First-principles data

1. P4/nmm Ba2OTe(001) on Pm-3m TlCl(110): r²SCAN+rVV10 with HSE06 band edges valence offset (film less substrate) 0.973 eV, conduction offset (film less substrate) 1.12 eV
2. Ca₂PbO₄ (#55): r²SCAN formation energy -2.36 eV/atom
3. cubic FeCo(110) on a perovskite LaLuO₃(100) substrate: r²SCAN+rVV10 with HSE06 band edges (remark: this method failed a lab check: a barrier's change between two metals on one substrate) electron barrier 3.28 eV, hole barrier 3.28 eV
4. PtTe₂/monolayer MoTe₂ junction: r²SCAN+rVV10 with HSE06 band edges (remark: this method failed a lab check: a barrier's change between two contacts, against spectra) electron barrier 0.577 eV, hole barrier 0.799 eV
5. In0.75Al0.25As/In0.1875Ga0.8125Sb on In0.75Al0.25As(001): HSE06 + SOC electron barrier from the first layer into the second 0.584 eV, hole barrier from the first layer into the second -0.933 eV, calculated first layer's gap 0.851 eV, calculated second layer's gap 0.502 eV
6. Fm-3m RbI(100) on P43212 ZnP2(001): r²SCAN+rVV10 with HSE06 band edges valence offset (film less substrate) -2.32 eV, conduction offset (film less substrate) 0.159 eV
7. Fm-3m KCl(110) on C2/c Lu2SiO5(10-1): r²SCAN+rVV10 work of separation 0.539 J/m², shortest distance across 2.67 Å, interface dipole -1.60 eV
8. HfMoC₂ (#194): r²SCAN bulk modulus 305 GPa
9. Mg2Zn2InNS4 (Pca21), (010) surface: r²SCAN surface energy 0.50 J/m2
10. film of trigonal Ta₂C(101̄0) on orthorhombic Nb₂C(100): r²SCAN+rVV10 work of separation 7.81 J/m², shortest distance across 2.19 Å, contact potential 0.364 eV
11. InGaAs (In content 87.5%)/InAlAs (In content 50%), (001) orientation, at the in-plane lattice constant of In₀.₆₂₅Al₀.₃₇₅As: HSE06 + SOC electron barrier from the first layer into the second 0.666 eV, hole barrier from the first layer into the second 0.324 eV, calculated first layer's gap 0.362 eV, calculated second layer's gap 1.35 eV
12. MgAl₂O₄ spinel: HSE06 calculated band gap 7.18 eV